Simulation summary

amorphous ternary oxide containing indium and gallium in a mole ratio of 2 to 1, O atom (bonded to 3 In; 3.49 Å from the defect) at an O vacancy (charge 0; the missing O was bonded to 2 In and 1 Ga; nearest metals In at 1.9 Å, In at 2.1 Å, Ga at 2.2 Å, In at 3.6 Å and In at 3.6 Å) by r2SCAN meta-GGA (remark: not checked against measurements; a learned potential made the glass; it may ionize in a larger cell; with the core hole its sign may differ) => initial-state O 1s binding-energy shift (relative to its element's mean in the defect-free film) -0.66 eV, initial-state O 1s binding-energy shift (relative to the same atom without the defect) -0.01 eV